Formula & Symmetry & System & Functional & Remark & Result \\
\hline
cubic BAs & F-43m, no. 216 & Sn_As defect, each chemical potential set to the energy per atom of the pure element & HSE06 & not checked against measurements & formation energy with Fermi level in mid gap 2.03 eV; most stable charge with Fermi level in mid gap -1 e; formation energy with Fermi level at valence band top (charge 0) 2.62 eV; formation energy with Fermi level at valence band top (charge -1) 2.95 eV \\
gas-phase dissociative ionization e⁻ + Pt(MeCp)Me → Pt(MeCp)⁺ + CH3 + 2 e⁻ & - & - & r²SCAN-D4//ωB97X-D3(BJ) & not checked against measurements; a ground state's spin is unsure & thermochemical threshold energy at 0 K 9.62 eV \\
the Al adatom on fcc Al(210) & - & ideal cut & PBEsol & not checked against measurements; this ideal face wouldn't be stable in equilibrium & formation energy (against the bulk) 0.00 eV \\
amorphous In-Ga-Zn oxide (In:Ga:Zn = 10:1:1) & - & O atom (bonded to 2 In and 2 Zn; 3.38 Å from the defect) at an O vacancy (charge 0; the missing O was bonded to 2 In and 1 Zn; nearest metals In at 1.7 Å, In at 1.9 Å, Zn at 2.1 Å, In at 3.4 Å and In at 3.5 Å) & r2SCAN & not checked against measurements; a learned potential made the glass; it may ionize in a larger cell; with the core hole its sign may differ & initial-state O 1s binding-energy shift (relative to its element's mean in the defect-free film) -0.18 eV; initial-state O 1s binding-energy shift (relative to the same atom without the defect) 0.09 eV \\
NH2-functionalized (101) face of α-cristobalite SiO2 (4.9 groups/nm²) & - & band of the wag of CH2 bonded to C and N (mixed with the umbrella of CH3 bonded to C; 3 modes per cell) at the reacting site after the step N-H* + Hf(NEtMe)4 → N-Hf(NEtMe)3* + HNEtMe, cell covering 1.6 square nanometres & rev-vdW-DF2 & not checked against measurements; one of several forms of this termination; the product may have lower forms & infrared intensity (per cell, field normal to the surface) 3.1 km/mol \\
a 3-atom Ir cluster on bare GaN(10-10) & - & lowest heaped or upright form & r²SCAN+rVV10 & - & shortest Ir-Ir distance within the cluster 2.37 Å; shortest distance to a surface N atom 2.05 Å; net Bader charge on the cluster 0.00 e; net Hirshfeld spin moment on the cluster 2.8 μB; adhesion energy against the free cluster frozen in this shape (positive if bound) 6.59 eV \\
bare Si(100) p(2×2) surface with tilted dimers & - & C atom (bonded to H and C, and to Si of the surface; one of 2 alike) of intact adsorbed C2H2, at a coverage of 0.85/nm² & r²SCAN ΔSCF on r²SCAN+rVV10 geometries & less sure, as electrons probably drifted into a level that the hole pulls down & core-level C 1s binding energy (from the vacuum level of the adsorbate-free surface, calibrated to one measured line) 288.78 eV \\
tetragonal (P42/nmc) HfO2 with Al on 6.25% of the cation sites, Sc on 6.25% of the cation sites and compensating vacancies on 3.12% of the O sites & - & stress-free, one quasi-random Hf28Al2Sc2O62 cell & HSE06 & not checked against measurements; the tetragonal cell is distorted, and is tetragonal only on average & mean optical permittivity 4.29 \\
TiSi2 & Fddd & interstitial He, most stable site, He next to 1 Ti and 2 Si, host Si displaced off the lattice sites & r2SCAN & - & Bader charge of He -0.13 e; Bader volume of He 4.3 Å³ \\
[Cu(C3H2O4)(OH)]²⁻(aq) & - & T-shaped, singlet, ligand bound by 2 carboxyl O; ligand, in any protonation state: malonate & B3LYP-D4/C-PCM with no outer waters & - & shortest bond length from Cu to the ligand's carboxyl O 1.909 Å; longest bond length from Cu to the ligand's carboxyl O 2.553 Å; bond length from Cu to hydroxide 1.866 Å \\
Ga1 In1 O4 Zn1 & P2/m, no. 10 & W_In defect, cation-ordered model, 6-fold O-coordinated In site, mean neighbour distance 2.19 Å, spin moment 1 μB at charge +2 and 2 μB at charge +1 & HSE06 & - & transition level above valence band (+2/+1) 2.62 eV; transition level below conduction band (+2/+1) 0.40 eV \\
Al0.25Ga0.75N(0001) with an overlayer of Al2O3 & - & O atom (bonded to 3 Al at 1.74 to 1.97 Å; 1.1 Å from the defect's centre; 4.7 Å into the amorphous Al2O3 from the interface at the N face (000-1) of Al0.25Ga0.75N) at an O vacancy (charge +2; 3.9 Å into the amorphous Al2O3 from the interface at the N face (000-1) of Al0.25Ga0.75N) in a stack & r²SCAN ΔSCF on HSE06 geometries & atoms' shifts narrowly missed their lab check; one small model of the interface; the glass has partly ordered; includes a wider rearrangement of the stack; atoms move off their sites & core-level O 1s binding-energy shift (relative to the mean line inside the amorphous Al2O3 without the defect) 1.15 eV \\
the reaction Al(N(CH3)2)F* → AlF* + N(CH3)2* on Al-terminated Al3Ta(110) & - & - & harmonic transition-state theory on rev-vdW-DF2 & this method missed its lab check on barriers & log10 of the forward rate constant in s⁻¹ (200 °C) 1.6; log10 of the forward rate constant in s⁻¹ (300 °C) 3.7; log10 of the forward rate constant in s⁻¹ (400 °C) 5.1; log10 of the backward rate constant in s⁻¹ (300 °C, per site at unit coverages) 8.6 \\
bare (110)-oriented surface of rutile-structured SnO2 & - & Cl atom (in Cl3Hf; bonded to Hf) of the adsorbed product of the step HfCl4 → HfCl3* + Cl*, at a coverage of 0.78/nm² & PBEsol ΔSCF on r²SCAN+rVV10 geometries & not checked against measurements; the product may have lower forms & core-level Cl 2p3/2 binding-energy shift (relative to Cl bonded to Hf in gaseous HfCl4) -1.09 eV \\
tetragonal BaTiO3(001) thin film (space group P4mm) with silver (001) top and bottom electrodes shorted together & - & 16 cation layers, TiO2-terminated bottom and BaO-terminated top, fcc Ag strained to match the film, abrupt interfaces, single domain, polarization up after spontaneous reversal from down & LDA on r²SCAN+rVV10 geometries & the same calculation in HSE06 missed its lab check; carriers spilled into the film in r2SCAN+rVV10, so barriers and fields reflect a pinned band edge, not the interface & electron barrier (interface that the polarization points away from) -0.14 eV; electron barrier (interface that the polarization points toward) -0.10 eV; hole barrier (interface that the polarization points away from) 1.91 eV; hole barrier (interface that the polarization points toward) 1.88 eV \\
O vacancy at the 180° domain wall on (010) in polar orthorhombic (Pca2₁) Hf0.5Zr0.5O2 & - & with the tetragonal pattern reversed and the polar layers in register, which is locally Pbca, cations ordered in planes that alternate along c, at +1% biaxial strain across the polar axis, charge +2, defect at (0.25, 0.25, 0.25) of the non-polar parent's cell, 4-fold O site, one defect per 53 Å² of wall, wall moving with oxygen crossing the cation plane & PBEsol on r²SCAN+rVV10 geometries & not checked against measurements; uncorrected for its images' field, which can attract the wall & barrier for the wall to step through the defect (easier direction) 1.141 eV; barrier for the wall to step through the defect (harder direction) 1.174 eV; highest overall climb for the wall to pass the defect (easier direction) 1.150 eV; highest overall climb for the wall to pass the defect (harder direction) 1.224 eV \\
gas-phase dissociative ionization e⁻ + Rh(C5Me5) → Rh⁺ + C5Me5 + 2 e⁻ & - & - & B2GP-PLYP-D3(BJ)//ωB97X-D3(BJ) & not checked against measurements; an atom's spin-orbit lowering may be too small & thermochemical threshold energy at 0 K 10.50 eV \\
bare Co(0001) & - & ordered monolayer of the carboxylic acid C13H26O2 (R-COOH → RCOO* + ½ H2, R = dodecyl), 5.44 molecules per nm², 2 per cell & rev-vdW-DF2 & this kind of calculation missed its lab check; such changes were mostly too negative & change in work function on coating -1.62 eV \\
isolated neutral N–Sr diatomic system & - & lowest-energy state found, zero impact parameter, as a function of c.m. collision energy & scalar-relativistic LDA & not checked against measurements & distance of closest approach (at 1 eV) 1.486 Å; distance of closest approach (at 3 eV) 1.403 Å; distance of closest approach (at 10 eV) 1.240 Å; distance of closest approach (at 30 eV) 1.051 Å; distance of closest approach (at 100 eV) 0.832 Å; distance of closest approach (at 300 eV) 0.622 Å \\
rearranged form of bare β-Si3N4(0001) & - & recoil ejection of N from the surface, N atom 0.46 Å below the topmost atom, with 3 N-Si bonds to the surface, 11.79 eV recoil along the outward surface normal, 1.50 nm² cell, 0 K, single trajectory & r²SCAN molecular dynamics & - & kinetic energy of the N along the normal (at 4.33 fs) 10.00 eV; kinetic energy of the N along the normal (at 9.3 fs) 6.59 eV; kinetic energy of the N along the normal (at 14.44 fs) 4.08 eV; kinetic energy of the N along the normal (at 22.12 fs) 2.41 eV; kinetic energy of the N along the normal (at 33.04 fs) 1.22 eV; kinetic energy of the N along the normal (at 48.13 fs) 0.61 eV \\
adsorbed methanol (MeOH) on the bare (10-10) facet of AlN & - & molecularly adsorbed at 1.08 per nm² & r²SCAN+rVV10 & at best metastable, as a reacted form is lower in r2SCAN+rVV10 & net Bader charge on the adsorbate -0.05 e; vacuum level shift on adsorption -1.00 eV \\
non-crystalline In-Ga oxide of metal composition In:Ga = 1:5 & - & O atom (bonded to 3 Ga at 1.85 to 1.94 Å), non-defective cell, melt-quench realization 1 & r2SCAN & such values missed their lab check; a learned potential made the glass & quadrupole coupling C_Q of ¹⁷O 4.68 MHz; field-gradient asymmetry η 0.06 \\
an isolated pair of neutral Be and Re atoms & - & lowest electronic state found, the interaction energy over the bare nuclei's repulsion & scalar-relativistic r²SCAN & not checked against measurements; lacks spin-orbit coupling, which matters here & screening function (1.3 Å apart) 0.00263; screening function (1.4 Å apart) 0.00168; screening function (1.5 Å apart) 0.000963; screening function (1.6 Å apart) 0.000429; screening function (1.8 Å apart) -0.000194; screening function (2 Å apart) -0.000460 \\
single Zn atom on freestanding 1T-PtS2 monolayer with two S vacancies at nearest sites on opposite faces & - & - & rev-vdW-DF2 on r²SCAN+rVV10 geometries & not checked against measurements; the empty opening is metastable; a trap on the path costs more to leave & barrier to pass through the sheet from where it lands 1.01 eV \\